First-principles data

| Crystal | Symmetry | System | Functional | Remark | Result |
|---|---|---|---|---|---|
| Zr<sub>6</sub>RhAs<sub>2</sub> | #157 | neutral N<sub>i</sub>, 27 atoms per supercell, pure elements as reference | r2SCAN | - | E<sub>form</sub> -1.67 eV |
| Li<sub>7</sub>TaO<sub>6</sub> | #146 | S<sub>O</sub> (6-fold site), 1 out of 24 | r²SCAN+D3(BJ) | - | substitutional energy 3.30 eV |
| Li4Tl2ICl5 | I-42m | - | PBEsol | - | compression modulus 23 GPa |
| Mg3BN3 | P63/m | neutral B interstitial, 28-atom cell, from the pure elements | HSE06 | - | E<sub>form</sub> 4.10 eV |
| AlNbO<sub>4</sub> | #109 | Cd<sub>Al</sub>, 1 out of 6 | r²SCAN+rVV10 | doubtful: it includes the strain energy of another functional's geometry | substitutional energy 7.24 eV |
| BaAu3Si | C2/m | La substituting for Ba, 1 in 6 | SOGGA | doubtful: it includes the strain energy of another functional's geometry | substitutional energy -0.35 eV |
| In<sub>2</sub>Al<sub>6</sub>P<sub>5</sub>As<sub>3</sub> | #156 | neutral As<sub>Al</sub> (site 4 of 6), 64 atoms per supercell, pure elements as reference | r2SCAN | - | E<sub>form</sub> 2.72 eV |
| FrMnSb | #129 | - | HISS | - | computed widest DOS gap near the Fermi level E<sub>F</sub> 1.458 eV; computed HOMO-LUMO gap 1.458 eV; largest atomic spin magnetic moment 4.702 μ_B |
| TiMo<sub>7</sub> | #123 | vanadium replacing Mo (site 2 of 4), 1 out of 28 | r2SCAN | - | unit-cell parameter a 4.445 angstrom; c 6.286 angstrom; average of the 8 shortest interatomic distances from the doping site 2.718 angstrom; per-atom volume change ΔV/V<sub>0</sub> -0.438 % |
| Ru<sub>2</sub>Ir<sub>3</sub>Co<sub>2</sub> | #12 | (100) surface plane, film thickness 8.7 Å | r²SCAN+rVV10 | - | surface energy per unit area 2.94 J/m² |
| Cd<sub>4</sub>S<sub>3</sub>Te | #8 | (010) surface plane, film thickness 4.2 Å | PBEsol | - | ionization potential (IP) 5.94 eV |
| CaNi<sub>2</sub>P<sub>4</sub> | #70 | (010) surface plane, film thickness 9.2 Å | r2SCAN | - | WF 4.04 eV |
| Sr<sub>2</sub>UCoO<sub>6</sub> | #225 | - | PBEsol+U | - | net magnetic moment μ 0.30 μ_B/atom |
| HfTi<sub>3</sub>Cr<sub>2</sub>Si<sub>4</sub> | #38 | - | optB86b-vdW | doubtful: it includes the strain energy of another functional's geometry | alloy formation enthalpy from the P4/mbm parent compounds Hf<sub>2</sub>CrSi<sub>2</sub> and Ti<sub>2</sub>CrSi<sub>2</sub> 10.10 meV/atom |
| Sc<sub>2</sub>Rh<sub>4</sub>ZnSn | #166 | (10-10) surface plane, film thickness 3.8 Å | optPBE-vdW | - | density of states within about 0.2 eV of the Fermi energy 0.459 states/eV per atom |
| TiPt<sub>2</sub>Al | #123 | (110) surface plane, film thickness 6.0 Å | PBEsol | doubtful | density of states within about 0.2 eV of the Fermi energy 0.950 states/eV per atom |
| Ga<sub>6</sub>P<sub>3</sub>As<sub>2</sub>Sb | #25 | neutral Sb<sub>P</sub> (site 2 of 3), calculated in a cell of 24 atoms | r2SCAN | - | mean outward NN displacement Δr around the defect 0.180 angstrom; max. displacement of host atoms 0.209 angstrom |
| V<sub>4</sub>ZnC<sub>2</sub>S | #187 | neutral v<sub>Zn</sub>, calculated in a cell of 32 atoms | HSE06 | - | density of states within about 0.4 eV of the Fermi energy 0.455 states/eV per atom |
| HfPtGa | #190 | Sc<sub>Hf</sub>, 1 out of 12 | MS1 | - | density of states within about 0.4 eV of the Fermi energy 0.342 states/eV per atom |
| AgAlSe<sub>2</sub>O<sub>8</sub> | #12 | Zn<sub>Al</sub>, 1 out of 4 | r2SCAN | - | substitutional energy 5.21 eV |
| LaZnAl | #12 | (110) surface plane, film thickness 11.8 Å | r²SCAN+SOC | doubtful: it includes the strain energy of another functional's geometry | surface energy per unit area 1.34 J/m² |
| HfTaSi | #139 | (001) surface plane, film thickness 7.2 Å | HSE06 | - | WF 3.24 eV |
| MgCu<sub>2</sub>In | #194 | neutral V<sub>Cu</sub>, calculated in a cell of 32 atoms | r2SCAN | - | density of states within about 0.4 eV of the Fermi energy 0.305 states/eV per atom |
| CrRh | Cmmm | (100) surface, 11.4 Å film | vdW-DF-C09 | doubtful: it includes the strain energy of another functional's geometry | surface energy per unit area 3.47 J/m² |